Calculated properties

When diffusion of the Ru vacancy along the Σ9 (221)[1-10] symmetric tilt grain boundary in CsCl-type RuAl is calculated with RPBE (remark: not checked against measurements), the segregation energy from the same defect in bulk RuAl (negative if bound) is -0.75 eV.